Simulation summary

When the initial uptake of bis(ethylcyclopentadienyl)ruthenium after the inhibitor trimethoxy(phenyl)silane (100 Pa; a layer with a one-molecule gap in each cell wherever it stays) on bare TiN(100) versus methylated amorphous SiO2 (a model of SiOCH), with 2.8 Si-CH3 and 1.4 OH per nm² (precursor partial pressure 10 Pa) is calculated with transition-state theory on r²SCAN+rVV10 (no better than guessing on published processes) (remark: this method missed its lab check on sticking probabilities; first steps on ideal surfaces, not a film's selectivity; one patch of a glass that a learned potential made; the limits are for a further step that takes 1 s or no time; the slab may have a lower form; this approach missed its lab check on selectivity; uptake on SiOCH may be too high; uptake on TiN(100) is rough), the lower limit of log10 of the uptake rate on TiN(100) over that on SiOCH (150 °C) is 17.0, the lower limit of log10 of the uptake rate on TiN(100) over that on SiOCH (350 °C) is 8.9, the upper limit of log10 of the uptake rate on TiN(100) over that on SiOCH (150 °C) is 20.9 and the upper limit of log10 of the uptake rate on TiN(100) over that on SiOCH (350 °C) is 12.5.